Simulation summary

compound, symmetry, system, method, calculated largest eigenvalue gap in the neighborhood of the Fermi level [eV], calculated electronic gap between occupied and empty levels [eV]
triclinic Sn2Si5Ge7, No. 1, "neutral point defect Ge_Si (site 1 of 5), supercell of 28 atoms", GW (G₀W₀@r²SCAN), 0.842, 0.842